First-principles data

Q: What does WC give for MgCaSr2Cl8 (#71) (remark: doubtful: it includes the strain energy of another functional's geometry)?
A: The E_mix (ref. SrCaCl4 and SrMgCl4, both Cmmm) is 1.555 meV per atom.